DFT results

When alpha-calcium (-4.5% biaxial strain in the (001) plane, other dimensions held) is calculated with r2SCAN, the intrinsic resistivity at 300 K is 8.4 μΩ·cm. Experimentally, unstrained Ca (fcc, Fm-3m) has a resistivity of 3.43 μΩ cm (273 K). We ran PBEsol on α-lanthanum and found that its mean density of states in a window of roughly ±0.2 eV centred on EF is 1.497 states/eV per atom, its Hill-averaged shear modulus GH is 18.75 GPa, its Hill-averaged Young's modulus is 45.79 GPa, its elastic modulus C11 is 55.56 GPa, its elastic modulus C12 is 17.93 GPa and its elastic modulus C13 is 9.11 GPa. Experimentally, it has a shear modulus of 14.9 GPa (dhcp) and a Young's modulus of 38.4 GPa (hexagonal, 298 K).